First-principles data

Compound  Symmetry  Case  Functional  Remark  Result
nitrided SiO₂ layer on (112̄0)-oriented 4H-SiC  -  Si atom (bonded to 4 C at 1.85 to 1.96 Å; 3.0 Å from the defect's centre; 5.3 Å into the 4H-SiC from the other interface) at interstitial H (charge +1; 7.3 Å into the 4H-SiC from the interface) in a stack  r2SCAN ΔSCF on HSE06 geometries  atoms' shifts narrowly missed their lab check; one small model of the interface; the frozen core made Si's shifts 12% too large in test molecules  shift in the silicon 2p core-electron binding energy from its mean inside the pristine 4H-SiC 0.95 eV
SiO2 on Si(111)  -  Si atom (bonded to 3 O at 1.61 to 1.63 Å and 1 Si at 2.33 Å; 1.2 Å from the defect's centre; 2.3 Å into the amorphous SiO2 from the interface) at an O vacancy (charge 0; 2.5 Å into the amorphous SiO2 from the interface) in a stack  r2SCAN ΔSCF on HSE06 geometries  atoms' shifts narrowly missed their lab check; one small model of the interface; the frozen core made Si's shifts 12% too large in test molecules  ΔEB(Si 2p) relative to the same atom in the defect-free system -0.74 eV
4H-SiC  P6₃mc, #186  nitrogen-nitrogen pair (NC–NC), 4H polytype, charge 0, on the C site with 4 Si at 1.89 Å and the C site with 4 Si at 1.88 to 1.90 Å, atom: Si with 2 C at 1.84 Å, 1 N at 1.86 Å and 3 Si at 2.40 to 2.58 Å, 1.9 Å from the defect  HSE06 ΔSCF on r2SCAN geometries  such values missed their lab check; the frozen core may make Si's shifts 10 to 20% too large  Si 2p XPS chemical shift vs. the equivalent site in the defect-free crystal -0.36 eV; Si 2p BE shift referenced to the mean over Si sites in the pristine host -0.38 eV